PBEsol ΔSCF on r2SCAN+rVV10 geometries gives a surface O atom (bonded to 3 Y, and to Hf of the adsorbate; 0.3 Å below the adsorbate-free surface's top heavy atom; one of 3 alike) beside reacted HfCl4 (split into Cl3Hf (on O and Y) and Cl (on Y)) on bare bixbyite Y2O3(111) (coverage 0.52 per nm²) (remark: its lab check passed, but had no case like this; other products may be lower) an O 1s BE (vs. E$_{vac}$ of the adsorbate-free surface, one-point calibration to experiment) of 534.52 eV and an O 1s chemical shift referenced to the substrate's own O 1s line of 0.48 eV. rev-vdW-DF2 gives SiIOC(CH3)(CHC(CH3)(O)) adsorbed on Ni/Si-terminated NiSi(010) (axes b < a < c) (remark: this method missed its lab check) a formation energy against CH$_{4}$(g), H$_{2}$O(g), SiH$_{4}$(g), HI(g) and H$_{2}$(g) of 0.91 eV. RPBE on rescaled r2SCAN geometries gives a free-standing 1.67 nm thick (100) film of PtAl2 (Fm-3m) (11 atomic layers, both faces Al-terminated) (remark: not checked against measurements) an E − E$_{bulk}$ per atom (0 K, μ of excess atoms set to that of metallic Al) of 0.160 eV atom⁻¹ and an E$_{excess}$/A$_{nominal}$ at 0 K (surplus atoms vs. metallic Al) of 1.22 J/m^2. LAK on r2SCAN geometries predicts that an In atom (bonded to 6 O; 3.95 Å from the defect) at an O vacancy (charge +2; the missing O was bonded to 3 In; nearest metals In at 2.1 Å, In at 2.2 Å, In at 2.5 Å, In at 3.4 Å and In at 3.8 Å) in a-In$_{2}$O$_{3}$ (remark: such values missed their lab check, which had only other elements; a learned potential made the glass) has a quadrupole coupling constant C_Q of ¹¹⁵In of 160 MHz. ωB97X-D3(BJ) predicts that the gas-phase protolysis Co(EtCp)2 + HCOOH → Co(EtCp)(HCOO) + EtCpH (EtCpH: 1-ethylcyclopentadiene) (remark: a ground state's spin is unsure) has an entropy change of the reaction at 298 K and 1 bar of 49.9 J/(mol K) and a ZPE contribution to the enthalpy of reaction of -3.0 kJ/mol. DD-RSH-CAM gives a substitutional erbium impurity at the beryllium site in wurtzite BeO (P6$_{3}$mc) (remark: the carriers may be the host's own; this method missed its lab check) a most positive thermodynamically stable charge state of 1 e. r2SCAN ΔSCF on r2SCAN+rVV10 geometries gives a C atom (in C6H5CoO; bonded to O and Co, and to Pd of the surface) of the adsorbed product of the step CoCp(CO)2 → Co(C5H5)(CO)* + CO* on clean Pd(111) surface (areal coverage of 0.95 per square nanometer) (remark: not checked against measurements; may be in another magnetic state; the product may have lower forms) a C 1s CLS (ref. C bonded to O and Co in gaseous Co(C5H5)(CO)2, work function of the adsorbate-free surface added) of -1.91 eV, an initial-state part of the C 1s shift (relative to C bonded to O and Co in gaseous CoCp(CO)2, after adding the adsorbate-free surface's work function) of 0.95 eV and a final-state (screening) part of the C 1s shift (relative to C bonded to O and Co in gaseous CoCp(CO)2, after adding the adsorbate-free surface's work function) of -2.86 eV. GGA-PBEsol predicts that W at the Ir(111)/TaN(0001) coincidence interface with N-terminated WC-type TaN (area per solute 1.02 nm², supercell with 16:13 surface cells, rotation angle 13.9°, in-plane strains in TaN of 2.7% and 2.7%) (remark: not checked against measurements; an idealized interface, with no sites tried inside the TaN) has a minimum segregation energy over all sites, relative to a substitutional site in bulk Ir (negative if bound) of -0.34 eV.